HSE06 ΔSCF on r2SCAN+rVV10 geometries gives a Zr atom (in C6H18N3Zr; bonded to 3 N, and to 2 O of the surface) of the adsorbed product of the step O-H* + Zr(NMe2)4 → O-Zr(NMe2)3* + HNMe2 on hydroxylated monoclinic ZrO2(-111), with 4.5 bridging OH per nm² (coverage 0.75 per nm²) (remark: its lab check passed, but had no case like this; the product may have lower forms; less sure for a transition metal in a compound) a ΔEB(Zr 3d5/2) relative to the substrate line of -0.87 eV.